{"formula": "2H-SnS2", "xc": "DFT-HSE06", "computed band gap [eV]": 2.1, "expt.": "band gap = 2.2 eV (n-type)"}
{"formula": "cation-first GaInAsSb/InAs interface with InAs under +0.6% strain", "xc": "DFT-PBEsol", "size of the barrier's strain [%]": 0.476}
{"formula": "B2 PdBe", "sg": "Pm-3m", "case": "(210) surface", "xc": "DFT-PBE", "surface energy [J/m²]": 1.8}
{"formula": "orthorhombic BaCO3", "sg": "Pnma", "xc": "DD-r2SCANH with spin-orbit coupling", "excess of the least direct gap over the band gap by DD-r2SCANH [eV]": 0.00}
{"formula": "ThHfSb", "sg": "I4/mmm", "xc": "DFT-r2SCAN", "volume [Å³ per atom]": 27}
{"formula": "hexagonal CuBaGe", "sg": "P63/mmc", "xc": "r2SCAN+rVV10", "net magnetic moment [μB per atom]": 0.0}
{"formula": "trigonal LaCsSeS", "sg": "P3m1", "xc": "r2SCAN+rVV10", "net magnetic moment [μB per atom]": 0.0}
{"formula": "rhombohedral Ca3SrO4", "sg": "R-3m", "xc": "DFT-r2SCAN", "electronic permittivity by r2SCAN": 3.54}